DFT results

Ca2 Cu4 Ge1 Si1 [P-3m1, No. 164] was studied in r²SCAN, where its mean Bader basin volume (Ca) equals 14.6 Å³, its mean Bader basin volume (Cu) equals 17.6 Å³, its mean Bader basin volume (Ge) equals 22.9 Å³ and its mean Bader basin volume (Si) equals 22.2 Å³.
Within r2SCAN+rVV10, C2H10N2O8P2Zn2 [C2/c] is found to have an elastic constant (C11) of 88.1 GPa, an elastic constant (C12) of 27.8 GPa, an elastic constant (C13) of 31.8 GPa, an elastic constant (C22) of 43.0 GPa, an elastic constant (C23) of 23.2 GPa and an elastic constant (C33) of 60.7 GPa.
Na3NbO4 (trisodium niobate) [P2/c, No. 13] was studied in r²SCAN, where its mean Bader basin volume (Na) equals 7.9 Å³, its mean Bader basin volume (Nb) equals 9.3 Å³ and its mean Bader basin volume (O) equals 15.8 Å³.
Within r²SCAN, Ti2NiPt2CuZn2 [P-4m2] is found to have an electrons per atom (filled shells, Cu 3d) of 9.7, a band centre from the Fermi level (filled shells, Cu 3d) of -3.32 eV, an electrons per atom (filled shells, Zn 3d) of 10 and a band centre from the Fermi level (filled shells, Zn 3d) of -7.45 eV.
Au1 La8 Zn2 [C2/m, No. 12] was studied in r²SCAN, where its unscreened plasma energy of free electrons equals 2.34 eV, its least unscreened plasma energy over polarisations equals 2.05 eV, its lowest plasmon equals 10.59 eV, its plasmonic quality −ε1/ε2 at 633 nm equals 0.53, its sunlight absorbed by an opaque piece equals 32 % and its daylight through a 10 nm film equals 21 %.
Ag1 Au1 Sc2 [Fm-3m, No. 225] was studied in r²SCAN, where its colour CIELAB (L*) equals 62, its colour CIELAB (a*) equals 15, its colour CIELAB (b*) equals -3 and its colour CIELAB (C*) equals 15.
BiAuS2 [P2/c] was studied in r2SCAN+rVV10, where its quadrupole coupling size (S) equals 8.00 MHz and its highest NQR line (S) equals 4.33 MHz.
Within r²SCAN, TlNpVO6 [C2] is found to have a magnetisation of 0.071 T.
Co1 Cu1 P2 Sr2 [P-6m2, No. 187] was studied in r²SCAN, where its electrons per atom (filled shells, Co 3d) equals 7.9, its band centre from the Fermi level (filled shells, Co 3d) equals -2.45 eV, its electrons per atom (filled shells, Cu 3d) equals 9.8, its band centre from the Fermi level (filled shells, Cu 3d) equals -3.42 eV, its electrons per atom (filled shells, P 3p) equals 4.6 and its band centre from the Fermi level (filled shells, P 3p) equals -3.34 eV.
Within r2SCAN+rVV10, Bi1 La3 Na4 S8 [R-3m, No. 166] is found to have a volume of 25 Å³ per atom.
Hf2NiZn [P4/mmm] was studied in r²SCAN, where its interband ε2 (0.5 eV) equals 61, its interband ε2 (0.75 eV) equals 45, its interband ε2 (1 eV) equals 33, its interband ε2 (1.25 eV) equals 29, its interband ε2 (1.5 eV) equals 22 and its interband ε2 (2 eV) equals 17.
Within r2SCAN+U+rVV10, Na2Co(H2P2O7)2·4H2O [P2_1/m, No. 11] is found to have a field gradient Vzz (Co) of -9.54 ×10²¹ V/m², a field gradient's asymmetry (Co) of 0.79, a quadrupole coupling size (Co) of 96.9 MHz and a highest NQR line (Co) of 19.4 MHz.
Within r²SCAN, F4 Ga1 In1 [C2/c, No. 15] is found to have a volume of 14 Å³ per atom.
Within r²SCAN, Ca3SiO [Pnma] is found to have a density of 2.63 g/cm³.
Within r²SCAN, Ba3Zn2(BO3)3F [Pnma] is found to have an electrons per atom (filled shells, Ba 5p) of 5.9, a band centre from the valence band top (filled shells, Ba 5p) of -10.82 eV, an electrons per atom (filled shells, Zn 3d) of 9.9, a band centre from the valence band top (filled shells, Zn 3d) of -4.46 eV, an electrons per atom (filled shells, B 2p) of 1.1 and a band centre from the valence band top (filled shells, B 2p) of -4.40 eV.
Within r²SCAN, Mg2Au4InSn [R-3m] is found to have a width of hyperbolic range of 0.00 eV and a mean interband ε2 from 800 to 2500 nm of 67.